DFT results

When a ruthenium interstitial in alpha-Al2O3 in R-3c (ground-state configuration in each charge state) is calculated with HSE06 (remark: the supercell may bias an open shell's anisotropy; not checked against measurements), the dΔE_f/dε for (001) in-plane biaxial strain (positive in tension), q = +3, εF = 0 at the VBM is -11 meV/% and the dE_f/dε (uniaxial stress ∥ [100], tensile ε > 0, q = +3, EF = E_VBM) is -4 meV/%. When an isolated neutral Zr–Cs atom pair (head-on impact, CM-frame energies, lowest electronic state obtained) is calculated with scalar-relativistic r2SCAN (remark: not checked against measurements; r2SCAN's free Zr atom has a configuration that isn't the lowest in CCSD(T)), the minimum internuclear distance at a collision energy of 1 eV is 2.390 Å, the minimum internuclear distance at a collision energy of 3 eV is 2.174 Å, the minimum internuclear distance at a collision energy of 10 eV is 1.892 Å, the minimum internuclear distance at a collision energy of 30 eV is 1.605 Å and the minimum internuclear distance at a collision energy of 100 eV is 1.276 Å. We ran transition-state theory on rev-vdW-DF2//r2SCAN+rVV10 on the reaction OH* + Si(nBu)(OH)3 → C4H11O3Si* + H2O (Si(nBu)(OH)3 = butyltrihydroxysilane) on amorphous SiO2 with 4.1 OH per nm² (1.45 nm² cell, gas at 10 Pa) (remark: this method missed its lab check on sticking probabilities; one patch of a glass that a learned potential made; the adsorbed and transition states count from slightly different forms of the surface; the reference surface relaxed to a lower form; the slab has a lower form; with estimated vibrations) and found that its base-10 logarithm of the per-site net rate in s⁻¹ at 150 °C, assuming no competing reactions is -2.0, its base-10 logarithm of the per-site net rate in s⁻¹ at 250 °C, assuming no competing reactions is -2.2, its base-10 logarithm of the per-site net rate in s⁻¹ at 350 °C, assuming no competing reactions is -2.3 and its base-10 logarithm of the per-site net rate in s⁻¹ at 450 °C, assuming no competing reactions is -2.3. We ran PBEsol + Landauer transport on P solute at the Cu Σ5(310)[001] STGB (fcc) (sitting substitutionally on Cu positions, solute excess counted as 4.95 solute atoms per nm²) (remark: the same calculation in r2SCAN missed its lab check on pure metals' clean boundaries; may not be converged) and found that its added area-specific resistance vs. the undoped boundary is 0.311 fΩ m², its area-specific resistance is 0.462 fΩ m², its R̄ is 34.6 % and its ballistic Landauer conductance per unit area is 0.7497 ×10¹⁵ S/m². When triclinic Rh3Ga5 in P-1 (structure optimized with r2SCAN, axes chosen so that c > b > a) is calculated with LAK + Boltzmann transport with a constant mean free path (remark: not checked against measurements), the Δρ⊥/ρ0 (orbital, averaged over three axes, Bλ = 100 T·nm) is 2.4 %, the Δρ⊥/ρ0 (orbital, averaged over three axes, Bλ = 1000 T·nm) is 75 %, the longitudinal orbital magnetoresistance Δρ/ρ at Bℓ = 100 T nm, averaged over three axes is 0.88 % and the longitudinal orbital magnetoresistance Δρ/ρ at Bℓ = 1000 T nm, averaged over three axes is 17 %. When antipolar orthorhombic (Pbca) ZrO2 with Ce on 6.25% of the cation sites (clamped to the polar phase's (001) plane at -2% biaxial strain, in its own lowest orientation, one quasi-random Zr30Ce2O64 cell) is calculated with HSE06 on r2SCAN+rVV10 geometries (remark: not checked against measurements), the theoretical band gap Eg (counting any defect levels) is 4.13 eV. When AlCl3 adsorbed on Ge(100)-(2×1), with one OH and one H on each dimer, and every OH on the same side of the row (coverage 0.78 per nm², intact) is calculated with RPBE-D3//r2SCAN+rVV10 (remark: not checked against measurements), the E(adsorbate/surface) − E(surface) − ½E(Al2Cl6) is -1.46 eV. We ran optB88-vdW//rev-vdW-DF2 on Al(CH3CH(CH2)CH3)2(CH3CH(CH3)O) adsorbed on Al-terminated γ-TiAl(110) (remark: the same calculation in rev-vdW-DF2 missed its lab check on binding energies; some starts fell apart, so it may be short-lived) and found that its ΔG_ads (harmonic approximation, 200 °C, 10 Pa) is -0.59 eV, its ΔG_ads (harmonic approximation, 300 °C, 10 Pa) is -0.27 eV and its ΔG_ads (harmonic approximation, 400 °C, 10 Pa) is 0.05 eV. When P at the grain boundary of a Σ7 (321)[-111] symmetric tilt bicrystal of bcc Mo (sitting substitutionally on Mo positions, solute excess counted as 5.38 solute atoms per nm²) is calculated with PBEsol + Landauer transport (remark: the same calculation in r2SCAN missed its lab check on pure metals' clean boundaries; the solute changed the boundary's structure; may not be converged), the added area-specific resistance vs. the undoped boundary is 0.276 fΩ m², the area-specific resistance is 1.01 fΩ m², the R̄ is 55.6 % and the ballistic Landauer conductance per unit area is 0.5476 ×10¹⁵ S/m². We ran a collision-limit estimate on ωB97M(2)//PBE0-D3(BJ) on the gas-phase reaction IrCp(CO)(NH3) → IrCp(NH3) + CO (remark: not checked against measurements) and found that its upper bound on log10(k∞/s⁻¹) at 200 °C is -12.5, its upper bound on log10(k∞/s⁻¹) at 300 °C is -7.0 and its upper bound on log10(k∞/s⁻¹) at 400 °C is -3.1. We ran ωB97M-V//ωB97X-D3(BJ) on the gas-phase dissociation Ni(MeCp)(allyl)⁺ (rearranged) → Ni(MeCp)⁺ + allyl (remark: not checked against measurements; the double hybrid and the other functionals disagree; a ground state's spin is unsure) and found that its ΔE of dissociation at 0 K is 3.02 eV. We ran r2SCAN+rVV10 on Hf adatom on free-standing single-layer hexagonal BN with a four-atom vacancy (one N plus its three nearest neighbours) whose 6 rim atoms are singly H-terminated (at its landing site) (remark: this method missed its lab check) and found that its d⊥ from the sheet mid-plane is 2.09 Å. We ran LAK on r2SCAN geometries on an In atom (bonded to 5 O; to 6 O without the defect; 3.58 Å from the defect) at an O vacancy (charge +2; the missing O was bonded to 2 In and 1 Ga; nearest metals In at 2.4 Å, In at 2.5 Å, Ga at 3.0 Å, In at 3.2 Å and Ga at 3.4 Å) in amorphous In-Ga-O with In:Ga = 3:1 (remark: such values missed their lab check, which had only other elements; a learned potential made the glass) and found that its ¹¹⁵In nuclear quadrupole coupling constant (C_Q) is 218 MHz. When an O atom (bonded to 2 Ga and 2 Zn; to 1 Ga and 2 Zn without the defect; 2.74 Å from the defect) at interstitial H (charge -1; as H on metal; nearest metals Zn at 1.6 Å, Zn at 1.7 Å, Zn at 2.7 Å, Zn at 3.0 Å and Zn at 3.0 Å) in amorphous InGaZnO_x (In/Ga/Zn molar ratio 1/3/6) is calculated with r²SCAN (remark: such values missed their lab check; a learned potential made the glass; usually not the lowest form at this charge), the ¹⁷O quadrupole coupling constant (C_Q) is -2.91 MHz and the quadrupolar asymmetry parameter ηQ is 0.62. We ran r2SCAN+rVV10 on the band of the bend of NH bonded to two Si (mixed with the antisymmetric Si-N stretch of NH bonded to two Si; the 2nd highest in wavenumber of 3 such; one mode per cell) at the reacting site after the step Mo(CO)6 → Mo(CO)5* + CO on β-Si3N4(0001) with 6.0 NH2 and 6.0 NH per nm² (1.5 nm² cell) (remark: not checked against measurements; the product may have lower forms) and found that its absolute IR intensity A per cell (E-field perpendicular to the surface) is 11 km/mol. When S-substitutional I in freestanding ML 2H-WS2 is calculated with rev-vdW-DF2 (remark: such values missed their lab check), the ε(+1/0) − Ev is 1.11 eV, the Ec − ε(+1/0) is 0.75 eV, the position of the +1/0 defect transition level relative to E_vac is -4.82 eV, the ε(0/-1) − Ev is 2.06 eV, the Ec − ε(0/-1) is -0.20 eV and the position of the 0/-1 defect transition level relative to E_vac is -3.87 eV. When an O atom (bonded to 1 In, 1 Ga and 1 Zn; to 1 In, 1 Ga and 2 Zn without the defect; 2.25 Å from the defect) at an O vacancy (charge +2; the missing O was bonded to 1 In, 1 Ga and 2 Zn; nearest metals Zn at 2.2 Å, In at 2.5 Å, Ga at 2.7 Å, Zn at 3.0 Å and In at 3.5 Å) in amorphous InGaZnO4 (cooled at 3 K/ps) is calculated with HSE06 on r2SCAN geometries (remark: such values missed their lab check; a learned potential made the glass; includes a lasting rearrangement of the glass), the ¹⁷O quadrupole coupling constant (C_Q) is -2.08 MHz. When the aqueous cleavage of the Sn-O bond of Sn(OH)3-OGa(OH)2(H2O) (a cluster model of an oxide of In, Ga, Zn or Sn, such as IGZO or ITO) by oxalic acid (3 further explicit waters, etchant at 1 mol/L, a path on which the metal first binds the new group) is calculated with ωB97M-V/SMD//B3LYP-D4 (remark: this method missed its lab check; includes the metal's uptake of water; the metal may hold too few waters; forms with a further bridge, which can be much lower, were left out), the ΔE_elec of the product complex vs. separated reactants is -168.4 kJ mol⁻¹. We ran r²SCAN on HfO2 in P21/c (baddeleyite structure, axes a < b < c, β = 100°, in tension along [10-1], other stresses relaxed) and found that its Hf-O bond length (most elongated bond of this type) under a tensile strain of 0% is 2.163 Å, its Hf-O bond length (most elongated bond of this type) under a tensile strain of 1% is 2.166 Å, its Hf-O bond length (most elongated bond of this type) under a tensile strain of 2.5% is 2.173 Å, its Hf-O bond length (most elongated bond of this type) under a tensile strain of 5% is 2.194 Å, its Hf-O bond length (most elongated bond of this type) under a tensile strain of 7.5% is 2.227 Å and its Hf-O bond length (most elongated bond of this type) under a tensile strain of 8.8% is 2.256 Å. When gaseous GaMe2I (name: iododimethylgallium) is calculated with CCSD(T)//ωB97X-D3(BJ) (remark: not checked against measurements; probably a little low, as the bonds to iodine come out too short), the VDE of the anion is 1.63 eV. When the band of the bend of NH bonded to three Al (the 2nd highest in wavenumber of 3 such; one mode per cell) at the reacting site after the step N-H* + HfCl4 → N-HfCl3* + HCl on (10-10) face of AlN whose topmost Al atoms each carry one NH2 and whose topmost N atoms each carry one H (cell area 0.9 nm²) is calculated with GGA-PBEsol (remark: the product may have lower forms), the harm. freq. is 996 cm-1. We ran r2SCAN+rVV10//rev-vdW-DF2 on the reaction AlF* + H* → Al* + HF* on Rh(111) (remark: this method puts whole depositions too far uphill; the slab's lower magnetic state isn't used) and found that its surface reaction energy ΔE, each adsorbate in its own cell is 2.56 eV. We ran r2SCAN + T-matrix and Boltzmann transport on a chromium-for-germanium substitution in zinc blende GeSi (1×10²⁰ neutral defects per cm³, each with 2 unpaired electrons, host modeled as ordered) (remark: this method missed its lab check; leaves out scattering by the defect's spin or reorientation; the real, disordered material conducts heat much less well) and found that its κL (300 K, defect mass perturbation only) is 114 W/m·K and its lattice thermal conductivity at 300 K with defect scattering from force-constant changes only is 54.5 W/m·K. We ran LAK on r2SCAN geometries on W-substituted InGaZnO4 (R3m, 11.1% of the Ga sublattice, 1.4×10²¹ cm⁻³) (Ga and Zn on separate crystal planes, periodically arranged neutral dopants, cell fixed to the undoped r2SCAN one, site point group m, spin-orbit interaction omitted) (remark: the same calculation in HSE06 missed its lab check; another form is close in energy, and other methods may prefer it) and found that its optical bandgap increase with EF raised rigidly in the undoped host bands to give the same electron count is 1.323 eV, its optical effective mass of the undoped host in the rigid-band approximation at the same electron concentration is 0.466 mₑ and its unscreened plasma frequency ħω_p (rigid-band model of the undoped host, same electron density) is 2.01 eV.